V2CN (P4/mmm), (110) surface, 4.1 Å film
functional: r2SCAN
remark: doubtful: it includes the strain energy of another functional's geometry
surface formation energy: 1.36 J m-2

Al2GaLi3O6 (C2/m, monoclinic), neutral vacant Li site (VLi) (site 1 of 2), 48-atom cell
functional: optB86b-vdW
remark: doubtful: the moment doesn't fit the electron count, so bands are partly filled on this k-mesh
calculated largest gap near E_F: 5.416 eV
calculated energy gap between occupied and unoccupied states: 0.000 eV

Co2NiS4 (I41/amd, tetragonal), Ge replacing Co (GeCo), 1 in 8
functional: PBEsol
a-axis length: 6.560 Å
unit-cell edge length c: 9.282 Å
⟨d_NN⟩ (dopant site, 6-fold coordination): 2.364 Å
relative change in volume per atom: 2.677 %

AlAs2Ga2In5N6 (Imm2, orthorhombic)
functional: PBEsol
average distance from Al to its 3 nearest neighbors: 2.031 Å

N2ScY (C2/m, monoclinic), (010) face, 8.3 Å film
functional: LDA
VBM depth below vacuum: 2.81 eV

hexagonal B2Ti, neutral vacant Ti site (VTi), 24-atom cell
functional: r2SCAN
average outward relaxation of the first-neighbor shell around the defect: -0.001 Å
largest displacement magnitude among host-lattice atoms: 0.013 Å

ZrTiSi4 (F222)
functional: PBEsol
remark: doubtful: it includes the strain energy of another functional's geometry
formation energy from the elements: -0.63 eV per atom

F4MgNi (Cmmm, orthorhombic), neutral vacant F site (VF) (next to 1 Mg and 2 Ni), 24-atom cell
functional: PBE
average outward relaxation of the first-neighbor shell around the defect: 0.029 Å
largest displacement magnitude among host-lattice atoms: 0.194 Å

Hg2SSe (P3m1), (11-20) surface, 6.4 Å film
functional: PBEsol
VBM depth below vacuum: 5.67 eV

As2Ga4In3P5 (Cm, monoclinic), Si replacing As (SiAs) (next to 3 Ga and 1 In), 1 in 4
functional: SevenNet-l3i5+D3(BJ) (machine-learned potential)
substitution energy: 1.08 eV

PtRu2 (Immm, orthorhombic), (010) face, 5.7 Å film
functional: LDA+SOC
remark: doubtful: it includes the strain energy of another functional's geometry
surface formation energy: 3.38 J m-2

OZr3 (P6322, hexagonal), vanadium replacing Zr, 1 in 18
functional: PBEsol
electronic density of states near the Fermi level (within about 0.4 eV): 0.716 states/eV per atom